Calculated properties

- NaLa2NpO6 (space group P21/c): r²SCAN+U formation enthalpy -3.34 eV atom⁻¹
- AuGaSb (space group P-1, No. 2): r2SCAN meta-GGA bandwidth of hyperbolic dispersion 0.00 eV, mean imaginary part of the interband dielectric function from 800 to 2500 nm 57
- K2AuU2Se6 (space group C2/m, No. 12): r²SCAN+rVV10 shifted to the HSE06 gap long-wavelength refractive index 2.90, ε∞ 8.38, real part of the complex refractive index at 589 nm 2.29, birefringence Δn at long wavelengths 1.184, double refraction for 589 nm light 0.709, optical absorption edge at 1 μm⁻¹ (direct transitions only) 0.92 eV
- Y2FeIn (space group P4/mmm, No. 123): r2SCAN meta-GGA average spin moment per Fe atom including induced moments 1.89 μ_B
- CsPuRuO6 (space group Imma): r²SCAN+U magnetization 0.16 T
- Zr5CrSb2 (space group I4/mcm, No. 140): r2SCAN meta-GGA electron occupation of the 4d subshell per zirconium atom 3.2, mean energy of the filled zirconium 4d states measured from the Fermi level -1.66 eV, electron occupation of the 3d subshell per chromium atom 4.9, mean energy of the filled chromium 3d states measured from the Fermi level -1.97 eV, electron occupation of the 5s subshell per antimony atom 1.5, mean energy of the filled antimony 5s states measured from the Fermi level -10.22 eV
- Zr3PdPt2ZnAl2 (space group Amm2): r2SCAN meta-GGA CIELAB lightness L* 81, CIELAB a* -1, b* value 5, chroma C* 5
- CaPu3Br8 (space group R-3m): r²SCAN+rVV10 total magnetic moment per atom 1.50 μ_B/atom
- Y3Fe2Si3 (space group Cmcm, No. 63): r2SCAN meta-GGA largest local spin moment inside an integration sphere 2.36 μ_B, energy by which the best altermagnetic configuration is favored over the best non-altermagnetic one -55 meV per magnetic atom
- K2GaP2 (space group P21/c, No. 14): r²SCAN+rVV10 formation enthalpy -0.59 eV atom⁻¹
- Sr3MgV2O9 (space group P-3m1, No. 164): r2SCAN meta-GGA C11 293 GPa, C12 90.1 GPa, C13 76.3 GPa, C33 285 GPa, C44 90.8 GPa, C14 12.8 GPa
- C12H28O4P2Se4 (space group P-1, No. 2): r²SCAN+rVV10 shifted to the HSE06 gap long-wavelength refractive index 1.79, ε∞ 3.20, real part of the complex refractive index at 589 nm 1.85, birefringence Δn at long wavelengths 0.349, double refraction for 589 nm light 0.466, Abbe number 13